Computed values

Task: estimate the r2SCAN result for regular Si–O bond, near-interface, SiO₂ on GaN(1-100) (1.3 Å into the amorphous SiO2 from interface 1, total charge 0, reaction: among the atoms of Si-O + a free H atom, a step that forms O-H) (remark: one path at one site in one model; a more direct path may be much lower; only H's modes are counted; not checked against measurements).
Answer: ZPE correction to E_a,fwd with ordinary hydrogen (protium) 0.007 eV, ZPE correction to the forward barrier (D) 0.005 eV, zero-point shift of the backward barrier, protium -0.237 eV, zero-point correction to the reverse barrier with deuterium -0.168 eV, ΔZPE of reaction for H 0.244 eV and zero-point energy contribution to ΔE of reaction, with deuterium 0.173 eV

Task: estimate the r2SCAN result for a threefold-coordinated C atom with one dangling bond and three Si neighbours, near the interface between SiO₂ and the polar (0001) and (000-1) faces of 4H-SiC (model no. 4) (0.7 Å into the 4H-SiC from interface 2, the C face, (000-1), of 4H-SiC against SiO2, total charge 0, reaction: C• + H2 → C-H + H) (remark: one path at one site in one model; only H's modes are counted; the same calculation in HSE06 missed its lab check).
Answer: ZPE correction to E_a,fwd with ordinary hydrogen (protium) -0.096 eV, ZPE correction to the forward barrier (D) -0.068 eV, zero-point shift of the backward barrier, protium -0.073 eV, zero-point correction to the reverse barrier with deuterium -0.052 eV, ΔZPE of reaction for H -0.022 eV and zero-point energy contribution to ΔE of reaction, with deuterium -0.016 eV

Task: estimate the r2SCAN result for a Si dangling bond (backed by two Si and one Ge, a centre of the Pb family) near the interface of SiO₂ layer on Si₀.₇₅Ge₀.₂₅(001) strained to match silicon in-plane (0.9 Å into the Si0.75Ge0.25 from interface 1, total charge 0, reaction: Si-H + H2S → Si-SH + H2) (remark: one path at one site in one model; the reactants have a lower arrangement; the products have a lower arrangement; only H's modes are counted; not checked against measurements).
Answer: ZPE correction to E_a,fwd with ordinary hydrogen (protium) -0.106 eV, ZPE correction to the forward barrier (D) -0.075 eV, zero-point shift of the backward barrier, protium -0.068 eV, zero-point correction to the reverse barrier with deuterium -0.048 eV, ΔZPE of reaction for H -0.037 eV and zero-point energy contribution to ΔE of reaction, with deuterium -0.026 eV